{"compound": "MnNa₃H₆", "space_group": "No. 148", "system": "-3.6% biaxial (11-20) strain at constant perpendicular cell length", "method": "r²SCAN+rVV10", "largest local spin magnetic moment μ_spin [μB]": 1.648, "strain energy [meV per atom]": 8.075, "⟨σ_∥⟩ (tension positive) [GPa]": -3.650}